DFT results

crystal & space group & theory & modulus of elasticity in shear [GPa] & Young's modulus (Y) [GPa] \\
\hline
Ru2ThBa3O9 & No. 15 & r²SCAN & 42 & 113 \\
Al5CuW2 & No. 123 & GGA-PBEsol & 111 & 272 \\
Ag2BeSiO4 & I-4 & r²SCAN & 45 & 123 \\
NbGdNaKO5 & No. 129 & r²SCAN & 42 & 108 \\